Simulation summary

At the r2SCAN level, the (001) surface of Cu2Sb-type MnAlGe (P4/nmm) (11.7 Å film) (remark: doubtful: it includes the strain energy of another functional's geometry) shows a surface energy of 1.29 J/m².
According to PBEsol, CdHgS2 (No. 115) has a volume of 25.2 Å³ per atom.
At the HSE06 level, Si2GeN4 (P21/m) shows a calculated widest gap near the Fermi level of 5.454 eV and a calculated gap between filled and empty levels of 5.454 eV.
At the PBEsol level, a neutral O interstitial in Cs3HF2 (Immm) (30-atom cell, from the pure elements) shows a defect formation energy of -3.52 eV.